Calculated properties

- Mo in Im-3m, cubic, cleavage along a (100) plane doped with W at Mo sites, W areal density 2.52 nm⁻², i.e. 1 per 4 in-plane primitive cells, uncharged cell, interlayer spacing 1.58 Å at the cut: PBEsol on rescaled r2SCAN geometries (remark: not checked against measurements; may be of another magnetic state) change in rigid work of separation per W atom relative to the pure crystal 0.45 eV, maximum traction under rigid separation (estimated at the r2SCAN peak-traction opening) 43.4 GPa, relative shift of the maximum traction from the pure-crystal value, estimated at the opening of maximum traction in r2SCAN 2.8 %